DFT results

formula; symmetry; functional; result
YMg4Ga2; P4_2/mnm; r2SCAN; average Mg Bader charge 1.19 e
CeMgPd5P2; P4/mmm; r2SCAN; "average Ce Bader charge 1.65 e; average Mg Bader charge 1.60 e; average Pd Bader charge -0.47 e; average P Bader charge -0.46 e"